DFT results

* near-interface Si dangling bond with three C back-bonds at nitrided SiO2 on polar-face 4H-SiC, 0.7 Å into the 4H-SiC from interface 1, the Si face, (0001), of 4H-SiC against nitrided SiO2, total charge 0, reaction: Si• + NH3 → Si-NH2 + H: DFT (r2SCAN) (remark: one path at one site in one model; the bonds that change differ from those named; not checked against measurements) reverse reaction barrier 0.30 eV